| crystal | symmetry | theory | result |
|---|---|---|---|
| trigonal Au2Pd3Pt4 | P3m1 | r2SCAN meta-GGA | average QTAIM charge of Pd 0.09 e; average QTAIM charge of Pt -0.07 e; average QTAIM charge of Au 0.01 e |
| cubic Cd3HgSe4 | P-43m | r2SCAN+rVV10 | average QTAIM charge of Hg 0.44 e; average QTAIM charge of Cd 0.81 e; average QTAIM charge of Se -0.72 e |
| triclinic FeO6WZn2 | P1 | r2SCAN+U | average QTAIM charge of Zn 1.37 e; average QTAIM charge of Fe 1.53 e; average QTAIM charge of W 3.20 e; average QTAIM charge of O -1.24 e |
| La2Ru3 | Fdd2 | r2SCAN meta-GGA | average QTAIM charge of La 1.32 e; average QTAIM charge of Ru -0.88 e |